DFT results

* V4CrMo3 (Fmmm): PBEsol lowest ω_opt(Γ) (< 0 if imaginary) 173.5 cm^-1
* orthorhombic WPdPt (Cmcm, no. 63), (100) plane strained biaxially by +2.4%: EAM (force field) lowest ω_opt(Γ) (< 0 if imaginary) 34.38 cm^-1
* monoclinic Ag2HgGeS3Se (Cm, no. 8): PBEsol lowest ω_opt(Γ) (< 0 if imaginary) 21.39 cm^-1
* Sr3PBr3 (Pm-3m): PBEsol+D3(BJ)-ATM lowest ω_opt(Γ) (< 0 if imaginary) 20.96 cm^-1, double refraction (ne − no) 0.000